Calculated properties

compound & symmetry & system & functional & surface formation energy [J/m²] & measured \\
\hline
monoclinic Ga$_{3}$AlN$_{2}$P$_{2}$ & Cm & (010) surface, thickness t = 3.5 Å & DFT (PBEsol) & 0.7 & - \\
Cs2PtH3F3 & Fmm2 & (110) surface, 6.2 Å film & PET-MAD-S 1.6 (machine-learned potential) & 0.2 & - \\
Cu & Fm-3m & (110) surface, 11.3 Å film & r2SCAN meta-GGA & 1.8 & Cu (Fm-3m): mean surface energy = 1.75 J/m² (in ultra high vacuum or helium) \\
monoclinic Ga$_{6}$P$_{3}$Sb$_{2}$As & C2 & (100) surface, thickness t = 12.3 Å & DFT (PBE) & 0.5 & - \\